First-principles data

1. Hf$_{2}$TiNiRh$_{2}$Al$_{3}$ (space group Amm2, no. 38): r²SCAN density of states at the Fermi level with spin-orbit coupling 0.37 per eV per atom, cohesive energy with SOC 5.53 eV/atom
2. MgTiCu4Zn2 (space group P4/mmm): r²SCAN imaginary dielectric function ε$_{2}$ (interband only) at 3 eV 22, imaginary dielectric function ε$_{2}$ (interband only) at 5 eV 10
3. Mn$_{4}$GeS$_{8}$ (space group F222, no. 22): r²SCAN B$_{0}$ 26 GPa
4. La$_{7}$Ni$_{2}$Te$_{2}$ (space group Imm2, no. 44): r²SCAN average La Bader charge 0.92 e, average Ni Bader charge -1.79 e, average Te Bader charge -1.43 e